diamond-cubic Ge (Fd-3m), C on Ge's site next to Sn on Ge's site, at the measured lattice, charge 0, C3v symmetry / r²SCAN / average C–Ge bond length (3 bonds of the defect C, 64-site supercell, single k-point) 2.083 angstrom / total spin moment m_spin 0 μB